DFT results

Compound; Symmetry; Case; measured; Functional; Remark; Result
Sn5S2Se2Te; R3m; (10-10) plane strained biaxially by +0.8%; -; hybrid DFT (HSE06); -; "calculated direct band gap 0.289 eV; total energy per atom referenced to zero strain 0.575 meV/atom; half-trace of the in-plane stress tensor (compression negative) 0.430 GPa"
AuSrO2; C2/m; -0.5% uniaxial strain parallel to [010]; -; WC; -; calculated direct band gap 1.602 eV
cadmium metaniobate; C2/m; (001) plane strained biaxially by -3.6%; -; LAK; -; calculated direct band gap 4.066 eV
Nb2Y2SiO9; C2/m; constrained to the La2Nb2SiO9 lattice; -; DFT (r2SCAN); -; calculated direct band gap 0.530 eV
Al3BP4; Amm2; -; -; HSEsol; -; calculated direct band gap 1.699 eV
SiH8; I-4m2; -; -; HSE06+D3; -; calculated direct band gap 8.722 eV
Zr7HfN8O4; Imm2; -; -; DD-PBE0; -; calculated direct band gap 2.998 eV
ZrPbN2; I-42d; constrained to the BaZrN2 lattice; -; hybrid DFT (HSE06); -; calculated direct band gap 1.503 eV
Cd3HgSe2Te2; R3m; (10-10) plane strained biaxially by -3%; -; hybrid DFT (HSE06); -; "calculated direct band gap 0.580 eV; total energy per atom referenced to zero strain 12.98 meV/atom; half-trace of the in-plane stress tensor (compression negative) -2.091 GPa"
SrCdF4; Cmcm; -; -; DFT (PBEsol); -; calculated direct band gap 3.569 eV
AlInAu2SSe3; P1; -; -; DFT (r2SCAN); -; calculated direct band gap 2.027 eV
ZnCdMg2O4; P3m1; (0001) plane strained biaxially by -1.2%; -; GW (G0W0@r2SCAN); -; calculated direct band gap 2.282 eV
GeSc2S4; C2/m; constrained to the GeIn2S4 lattice; -; DFT (PBEsol); -; calculated direct band gap 1.065 eV
PtCdLa2O6; R-3; -2.4% uniaxial strain parallel to [1-100]; -; vdW-DF2; -; calculated direct band gap 1.791 eV
C4H2N10O7; Pc; P = 1.5 GPa; -; DD-PBE0; -; calculated direct band gap 4.346 eV
PbZrO3; Amm2; -1.5% uniaxial strain along [001]; -; DD-r2SCANH; -; calculated direct band gap 4.514 eV
Ga2Si2O7; C2/m; -; -; RS-DDH; -; calculated direct band gap 6.803 eV
PdF2-type nickel fluoride; -; tetrahedral magnetic structure; "NiF2 (P42/mnm): band gap 9.0 eV; NiF2 (rutile, P42/mnm): ordered moment 2 μB (for Ni)"; hybrid DFT (HSE06); -; "calculated direct band gap 5.776 eV; largest local magnetic moment (spin contribution) 1.794 Bohr magnetons; magnetic energy difference E − E(FM start) -8.525 meV per Ni atom"
In4B3P7; Imm2; P = 12 GPa; -; hybrid DFT (HSE06); -; calculated direct band gap 1.016 eV
alpha-carbon tetrafluoride; C2/c; -; -; PBEsol+D3(BJ); -; calculated direct band gap 9.427 eV
dimorphite (tetraarsenic trisulfide); -; (001) plane strained biaxially by -1%; -; r2SCAN+D3(BJ); -; calculated direct band gap 2.126 eV
bismuth diselenide; P-1; P = 2 GPa; -; HSE06+D3(BJ); -; calculated direct band gap 0.818 eV
wolframite-type gallium tantalate; P2/c; (010) plane strained biaxially by -1%; -; DD-RSH-CAM; -; calculated direct band gap 6.738 eV
SrCaCu4O4; I-4m2; +6.75% shear strain between [100] and [001]; -; B1WC; doubtful: the cells may differ in a second way, such as a distortion that only some of them made, so their differences needn't come from the stated change; calculated direct band gap 2.842 eV